First-principles data

With HSE06 on r2SCAN geometries, we obtain for an O atom (neighbours Ga at 1.84 Å (which has 4 O), Ga at 1.88 Å (4 O), In at 2.15 Å (4 O); 3.6 Å from the defect) at an O vacancy holding one H (charge -1; as H on metal; the missing O was bonded to 1 In and 2 Ga; nearest metals Ga at 1.4 Å, Ga at 1.6 Å, In at 2.4 Å, Ga at 2.8 Å and Ga at 3.4 Å) in amorphous InGaO_x (In/Ga = 1/5) (remark: such values missed their lab check; a learned potential made the glass; metals trap two of the electrons, and in HSE06 such forms are almost never as stable as charge +1) a ¹⁷O quadrupole coupling constant (C_Q) of 5.37 MHz and an asymmetry parameter η of the electric field gradient tensor of 0.86.
With rev-vdW-DF2, we obtain for an ordered monolayer of the carboxylic acid C12H22O2 (R-COOH → RCOO* + H*, R = undec-10-enyl, H* on a surface anion) on clean anatase TiO2(101) surface (2.58 molecules per nm², 1 per cell) (remark: this kind of calculation missed its lab check; such tilts were far too large) a tail tilt angle θ from the surface normal of 63 deg.
With B3LYP-D4/C-PCM, we obtain for the third transition state in the aqueous cleavage of the Ge-Ge bond of GeH(GeH3)(OH)-GeH3 (a cluster model of germanium) by HF with H3O⁺ (3 further explicit waters, etchant at 1 mol/L, its parts already together, associative path; at this point: H transfer) a length of the Ge–Ge bond to the leaving group of 4.164 Å and a magnitude of the imaginary vibrational frequency of 177 cm^-1.
With r²SCAN, we obtain for Ta solute occupying a host-atom site in the Σ5 (310)/[001] symmetric tilt GB of fcc Cu (one Ta atom per 0.20 nm² of boundary, pulled along its normal at 0 K with the lateral lattice held, 40-site bicrystal 3.6 Å across at its narrowest with boundaries 12 Å apart, strain counted from the clean bicrystal's length) a bond length of the Cu–Cu neighbors most stretched under load at 0% applied strain of 2.56 Å and a largest interstitial hole radius at 0% strain, measured to the nearest atom centre of 2.0 Å.
Calculations on the reaction Sc* + 3 F* + 2 iPrOH(g) → Sc vacancy + ScF(OiPr)2(g) + 2 HF(g) at a top Sc atom (originally bonded to 5 F) on (100) ScF3 at the fivefold site (1.62 nm² cell) with HSE06-D3(BJ)//r2SCAN+rVV10 (remark: r2SCAN+rVV10 missed its lab check on which materials etch; includes a rearrangement of the surface; the vacancy's form may be peculiar to r2SCAN+rVV10) yield an overall reaction energy per atom removed of 6.75 eV.
With r2SCAN with half a core hole, we obtain for an O atom (neighbours In at 2.08 Å (which has 5 O), In at 2.10 Å (6 O), In at 2.13 Å (5 O); 2.38 Å from the defect) at an O vacancy (charge +2; the missing O was bonded to 3 In and 1 Ga; nearest metals In at 2.1 Å, Ga at 2.2 Å, In at 2.3 Å, In at 2.6 Å and Ga at 3.4 Å) in amorphous InGaO_x (In/Ga = 1/1) (remark: such values missed their lab check; a learned potential made the glass) an O K-edge absorption onset shift relative to the same atom without the defect of -0.60 eV and a shift of the intensity-weighted mean energy of the O K-edge absorption vs. the same atom with the defect absent of 0.05 eV.
With r²SCAN, we obtain for Ce on Ta's site in Aurivillius-phase SrBi2Ta2O9 (Cmc21) a Bader charge on Ce for defect charge state q = +1 of 2.38 e and a Bader charge on Ce for defect charge state q = -1 of 2.38 e.
With HSE06, we obtain for a substitutional chromium impurity at the aluminum site in rhombohedral perovskite LaAlO3 (in its lowest form at each charge) (remark: rough, as the host's stress is far from linear; not checked against measurements) a dε(+2/+1)/dP, referenced to the VBM of 2 meV/GPa and a d(EC − ET)/dp, +2/+1 level of -12 meV/GPa.